First-principles data

Q: What does GW (G0W0@r²SCAN) give for ottemannite tin sesquisulfide?
A: The calculated band gap is 1.46 eV.
Experimentally, it has a band gap of 1.1 eV (single crystal, 300 K, indirect, XPS and IPES).

Task: estimate the r2SCAN result for ZrCoIrAl (F-43m).
Answer: calculated band gap 0.00 eV

Q: What does r2SCAN give for ZrPd2Bi (P4/mmm)?
A: The calculated band gap is 0.00 eV.

Task: estimate the HSE06 result for MnBaTlCl<sub>5</sub> (C2/c).
Answer: calculated band gap 5.37 eV